gas-phase reaction NbCl5(SMe2) → NbCl5 + Me2S; PBE0-D3(BJ); Nb-S bond length to the leaving ligand in the reactant: 2.752 Å; summed Wiberg-Mayer bond order to the departing ligand: 0.38; relaxed force constant of the breaking bond: 63 N/m; net Bader charge on the leaving group in the reactant: 0.16 e; vertical bond dissociation energy, electronic energy only: 126 kJ mol⁻¹